DFT results

Compound  Symmetry  Case  Functional  Remark  Orientationally averaged specific residual resistivity (dilute limit) [μΩ cm per at.%]
NiSi  Pnma  Ir on Si's site  RPBE + defect scattering theory  not checked against measurements  26.8
orthorhombic titanium disilicide  Fddd, #70  point defect Co<sub>Si</sub>, a shortest, b intermediate, c longest  PBEsol + defect scattering theory  not checked against measurements; it's magnetic in only some functionals  35.0